First-principles data

1. LiAg2Ge (Fm-3m), r2SCAN-optimized geometry: r²SCAN + spin-orbit coupling + Boltzmann transport with a constant relaxation time (remark: the same calculation in r2SCAN missed its lab check on Hall coefficients for a constant mean free path) normal Hall coefficient at 295 K (low field, negative for n-type conduction) 1.94 ×10⁻¹⁰ m³/C
2. α′-Ag3In, r2SCAN-optimized geometry: r²SCAN + Boltzmann transport with a constant mean free path (remark: this method missed its lab check; the bands' parts of the mean Hall coefficient nearly cancel, so unequal scattering could change even its sign) normal Hall coefficient at 295 K (low field, negative for n-type conduction) -0.015 ×10⁻¹⁰ m³/C